Calculations on CdBaOS (P6_3mc) with DFT-HSE06 yield a volume of 23.9 Å³ per atom. With DFT-HSE06, we obtain for the (010) LiCNS surface (Pnma) (9.1 Å thick) a computed smallest direct gap of 5.137 eV. Calculations on the (100) surface of GdNiO3 (Pnma) (8.2 Å film) with DFT-r2SCAN yield a net magnetic moment of 1.60 μB per atom. Calculations on the (110) L21 AlCo2Ti surface (4.1 Å thick) with PBEsol+SOC yield a net magnetic moment of 0.00 μB per atom. With DFT-r2SCAN, we obtain for a sheet of TaGaOCl4 (C2) (2 layers) a computed smallest direct gap of 2.532 eV. With DFT-HSE06, we obtain for NiCaSi2 (Cmcm) (remark: doubtful: it includes the strain energy of another functional's geometry) a formation energy of -0.57 eV per atom. With DFT-HSE06, we obtain for an Au_Ag center in AgCoRu6 (P4/mmm) (sublattice concentration 1/4) a substitution energy of -0.90 eV. Calculations on Mo6WNb2 (C2/m) with HSE03 yield a density of states within about 0.2 eV of the Fermi level of 0.432 states/eV per atom. With DFT-PBEsol, we obtain for a neutral Ir interstitial in Ir3RhSi4 (Pm) (32-atom cell, from the pure elements) (remark: doubtful: a label or description may not fit the structure that was computed) a formation energy of 3.14 eV. With r2SCAN+SOC, we obtain for the (100) GaAuMg2Sr surface (I4mm) (6.6 Å thick) a work function of 3.30 eV. With HISS, we obtain for a Pb_Ti center in γ-AlTi (P4/mmm) (sublattice concentration 1/16) a density of states within about 0.4 eV of the Fermi level of 0.474 states/eV per atom. Calculations on the (001) Pd2Mg surface (Pnma) (12.2 Å thick) with DFT-r2SCAN yield a work function of 4.09 eV. Calculations on MoRu2Ni (Imm2) with DFT-PBEsol yield a bulk modulus of 296 GPa.